Computed values

SrZn2P2 (space group I4/mmm) by hybrid DFT (HSE06) -> ρ_calc 4.603 g/cm3, mean NN distance 2.638 angstrom, lattice parameter a 3.945 angstrom, unit-cell edge length c 12.99 angstrom, mean bond length between the Zn site and its 4 nearest neighbours 2.473 angstrom
L12 TiPd3, under biaxial strain of +1% in the (001) plane by DFT (r2SCAN) -> ρ_calc 10.24 g/cm3, mean NN distance 2.751 angstrom, shortest center-to-vertex distance in the Ti coordination polyhedron 2.751 angstrom, largest Ti–ligand distance in the first coordination shell 2.780 angstrom, lattice strain perpendicular to the (001) planes -1.097 %